Simulation summary

[transition-state theory on optB88-vdW//r2SCAN+rVV10] hydroxylated monoclinic ZrO2(-111), with 4.5 bridging OH per nm², reaction C4H9S* + H2 → BuSH + H* at a full inhibitor layer of butanethiol (bound by BuSH + OH* → C4H9S* + H2O; 3.0 per nm²), 1.33 nm² cell, gas at 10 Pa (remark: r2SCAN+rVV10 missed its lab check on layers' densities and losses; the reference surface relaxed to a lower form; the surface rearranged as it relaxed): E_a for desorption of the gaseous product (Arrhenius, 250 °C) = 1.20 eV, decadic logarithm of the rate constant for release of the gaseous product from the surface in s⁻¹ at 250 °C = 6.1
[transition-state theory on rev-vdW-DF2//r2SCAN+rVV10] amorphous Ta₂O₅ with 4.7 OH/nm², reaction O-H* + RuCp2 → O-Ru(C5H5)* + CpH (RuCp2 = bis(cyclopentadienyl)ruthenium), supercell area 1.27 nm², p_gas = 10 Pa (remark: not checked against measurements; one patch of a glass that a learned potential made; the slab has a lower form): E_a for desorption of the gaseous product (Arrhenius, 250 °C) = 1.22 eV, decadic logarithm of the rate constant for release of the gaseous product from the surface in s⁻¹ at 250 °C = 6.4
[transition-state theory on HSE06-D3(BJ)//r2SCAN+rVV10] model SiOCH: methylated a-SiO₂, 2.8 Si-CH₃ nm⁻², 1.4 OH nm⁻², reaction OH* + pyrrole → NC4H4* + H2O, supercell area 1.45 nm², p_gas = 10 Pa (remark: not checked against measurements; one patch of a glass that a learned potential made; the slab may have a lower form): E_a for desorption of the gaseous product (Arrhenius, 250 °C) = 0.22 eV, decadic logarithm of the rate constant for release of the gaseous product from the surface in s⁻¹ at 250 °C = 12.5
[transition-state theory on optB88-vdW//r2SCAN+rVV10] amorphous HfO₂ with 6.7 OH/nm², reaction O-H* + Ti(NMe2)4 → O-Ti(NMe2)3* + HNMe2 (Ti(NMe2)4 = tetrakis(dimethylamido)titanium), supercell area 1.19 nm², p_gas = 10 Pa (remark: not checked against measurements; one patch of a glass that a learned potential made; other bonds change too): E_a for desorption of the gaseous product (Arrhenius, 250 °C) = 0.69 eV, decadic logarithm of the rate constant for release of the gaseous product from the surface in s⁻¹ at 250 °C = 12.7